[RPBE on r²SCAN+rVV10 geometries] ferroelectric Pca2_1 Hf0.5Zr0.5O2(001) film sandwiched between Ti-terminated TiN(111) electrodes under short-circuit conditions, 8 cation planes thick, ordered alloy, at +1% biaxial strain, rock-salt TiN strained to fit the film, abrupt single-domain model, polarization counted from cubic fluorite (remark: the same calculation in r2SCAN+rVV10 missed its lab check; includes any change in the interface's bonding): change in the electron barrier on polarization switching (pointing away from the electrode minus toward it) = 0.07 eV
[PBEsol on r²SCAN+rVV10 geometries] ferroelectric Pca2_1 Hf0.5Zr0.5O2(001) film sandwiched between Ta-terminated TaN(111) electrodes under short-circuit conditions, ordered alloy, 8 cation layers thick, TaN (NaCl structure) strained to the film's in-plane lattice, single-domain state, abrupt interfaces, polarization zero at cubic fluorite (remark: the same calculation in r2SCAN+rVV10 missed its lab check; an electrode reconstructed; includes any change in the interface's bonding): change in the electron barrier on polarization switching (pointing away from the electrode minus toward it) = -0.76 eV
[PBEsol on r²SCAN+rVV10 geometries] a shorted capacitor of wurtzite Al0.86Sc0.14N (0001) between Nb-ended NbN(111) electrodes, 8 cation planes thick, ordered alloy with zigzag chains of the rarer cation, rock-salt NbN strained to fit the film, abrupt single-domain model (remark: the same calculation in r2SCAN+rVV10 missed its lab check; includes any change in the interface's bonding): change in the electron barrier on polarization switching (pointing away from the electrode minus toward it) = -0.90 eV
[LDA on r²SCAN+rVV10 geometries] ferroelectric o-phase (Pca21) Hf0.5Zr0.5O2 (001) layer between two grounded Mo (110) contacts, 8 cation planes thick, ordered alloy, bcc Mo strained to fit the film, abrupt single-domain model, polarization counted from cubic fluorite, with W in place of all the outermost cations and 1 O added for each outermost cation at its top interface, at the bottom electrode (remark: the same calculation in r2SCAN+rVV10 missed its lab check; includes any change in the interface's bonding): change in the electron barrier on polarization switching (pointing away from the electrode minus toward it) = 0.14 eV
[LDA on r²SCAN+rVV10 geometries] wurtzite ZnO(0001) capacitor with short-circuited Mo(110) electrodes, 8-cation-layer film, bcc Mo coherently strained to the film, monodomain (remark: the same calculation in r2SCAN+rVV10 missed its lab check; an interface reacted; carriers spilled into the film in r2SCAN+rVV10, so barriers and fields reflect a pinned band edge, not the interface; includes any change in the interface's bonding): change in the electron barrier on polarization switching (pointing away from the electrode minus toward it) = -0.04 eV
[RPBE on r²SCAN+rVV10 geometries] ferroelectric o-phase (Pca21) Hf0.5Zr0.5O2 (111) layer between two grounded Ru (0001) contacts, 6 cation planes thick, ordered alloy, hcp Ru strained to fit the film, abrupt single-domain model, polarization counted from cubic fluorite, with Al in place of the metal of the electrode's first plane at its top interface, at the bottom electrode (remark: the same calculation in r2SCAN+rVV10 missed its lab check; includes any change in the interface's bonding): change in the electron barrier on polarization switching (pointing away from the electrode minus toward it) = -0.28 eV
[PBEsol on r²SCAN+rVV10 geometries] PbZr0.5Ti0.5O3(001) thin-film capacitor (polar tetragonal P4mm phase) with Co-terminated CoAl(001) electrodes at zero bias (short circuit), 16 cation planes thick, ending in (Zr,Ti)O2 below and PbO above, ordered alloy, CsCl-type CoAl strained to fit the film, abrupt single-domain model, at the top electrode (remark: the same calculation in r2SCAN+rVV10 missed its lab check; sensitive to spin; a band edge is near the Fermi level in r2SCAN+rVV10, so carriers may spill into the film; includes any change in the interface's bonding): change in the electron barrier on polarization switching (pointing away from the electrode minus toward it) = 0.98 eV
[LDA on r²SCAN+rVV10 geometries] short-circuited RhAl(110)/wurtzite ZnO(0001)/RhAl(110) capacitor, 8 cation layers thick, CsCl-type RhAl strained to match the film, abrupt interfaces, single domain (remark: the same calculation in r2SCAN+rVV10 missed its lab check; the electrode is strained by up to 6.0%; carriers spilled into the film in r2SCAN+rVV10, so barriers and fields reflect a pinned band edge, not the interface; includes any change in the interface's bonding): change in the electron barrier on polarization switching (pointing away from the electrode minus toward it) = -1.00 eV
[TASK on r²SCAN+rVV10 geometries] shorted thin-film capacitor of wurtzite-structured Al0.67Sc0.33N(0001) with Ti-terminated TiN(111) as top and bottom electrodes, 8 cation planes thick, ordered alloy with zigzag chains of the rarer cation, rock-salt TiN strained to fit the film, abrupt single-domain model, with 1/3 N removed and 1/3 O added for each outermost cation at its top interface, at the top electrode (remark: the same calculation in r2SCAN+rVV10 missed its lab check; the electrode is strained by up to 5.6%; includes any change in the interface's bonding): change in the electron barrier on polarization switching (pointing away from the electrode minus toward it) = -0.37 eV
[PBEsol with a finer k-mesh on r²SCAN+rVV10 geometries] ferroelectric o-phase (Pca21) ZrO2 (001) layer between two grounded Pt (111) contacts, thickness 8 cation planes, fcc-Pt strained in plane to the ferroelectric, atomically sharp interfaces, monodomain, polarization with respect to the cubic fluorite phase (remark: the same calculation in r2SCAN+rVV10 missed its lab check; the electrode is strained by up to 5.3%; an electrode reconstructed; includes any change in the interface's bonding): change in the electron barrier on polarization switching (pointing away from the electrode minus toward it) = -0.40 eV
[TASK on r²SCAN+rVV10 geometries] ferroelectric Pca2_1 HfO2(001) film sandwiched between N-terminated TaN(111) electrodes under short-circuit conditions, 8 cation layers, rock-salt TaN strained to match the film, abrupt interfaces, single domain, polarization referenced to cubic fluorite (remark: the same calculation in r2SCAN+rVV10 missed its lab check; an electrode reconstructed; includes any change in the interface's bonding): change in the electron barrier on polarization switching (pointing away from the electrode minus toward it) = -2.22 eV
[spin-polarized r²SCAN+rVV10 on geometries relaxed without spin] ferroelectric Pca2_1 Hf0.5Zr0.5O2(001) film sandwiched between O-terminated RuO2(100) electrodes under short-circuit conditions, 8 cation planes thick, ordered alloy, rutile RuO2 strained to fit the film, abrupt single-domain model, polarization counted from cubic fluorite, with 1/2 O added and 1/2 H added for each outermost cation at its top interface, at the top electrode (remark: the same calculation in r2SCAN+rVV10 missed its lab check; sensitive to spin; includes any change in the interface's bonding): change in the electron barrier on polarization switching (pointing away from the electrode minus toward it) = -0.04 eV
[PBEsol with a finer k-mesh on r²SCAN+rVV10 geometries] ferroelectric orthorhombic (Pca2_1) Hf0.5Zr0.5O2(111) sandwiched between short-circuited Ir(111) electrodes, 6 cation planes thick, ordered alloy, fcc Ir strained to fit the film, abrupt single-domain model, polarization counted from cubic fluorite, with 1 O added for each outermost cation at its top interface, at the top electrode (remark: the same calculation in r2SCAN+rVV10 missed its lab check; includes any change in the interface's bonding): change in the electron barrier on polarization switching (pointing away from the electrode minus toward it) = 0.08 eV
[r²SCAN+rVV10] a shorted capacitor of wurtzite Al0.67Sc0.33N (0001) between Ru(0001) electrodes, 8 cation planes thick, ordered alloy with zigzag chains of the rarer cation, hcp Ru strained to fit the film, abrupt single-domain model, with 1/3 N removed for each outermost cation at its top interface, at the bottom electrode (remark: this method missed its lab check; includes any change in the interface's bonding): change in the electron barrier on polarization switching (pointing away from the electrode minus toward it) = -0.37 eV, effective screening length = -0.016 Å
[PBEsol on r²SCAN+rVV10 geometries] ferroelectric Pca2_1 ZrO2(001) film sandwiched between V-terminated VN(111) electrodes under short-circuit conditions, 8 cation layers, rock-salt VN strained to match the film, abrupt interfaces, single domain, polarization referenced to cubic fluorite (remark: the same calculation in r2SCAN+rVV10 missed its lab check; the electrode is strained by up to 5.0%; includes any change in the interface's bonding): change in the electron barrier on polarization switching (pointing away from the electrode minus toward it) = -0.37 eV
[PBEsol on r²SCAN+rVV10 geometries] PbZr0.5Ti0.5O3(001) thin-film capacitor (polar tetragonal P4mm phase) with Ni-terminated NiAl(001) electrodes at zero bias (short circuit), 17 cation planes thick, ending in (Zr,Ti)O2, ordered alloy, CsCl-type NiAl strained to fit the film, abrupt single-domain model (remark: the same calculation in r2SCAN+rVV10 missed its lab check; carriers spilled into the film in r2SCAN+rVV10, so barriers and fields reflect a pinned band edge, not the interface; includes any change in the interface's bonding): change in the electron barrier on polarization switching (pointing away from the electrode minus toward it) = 1.23 eV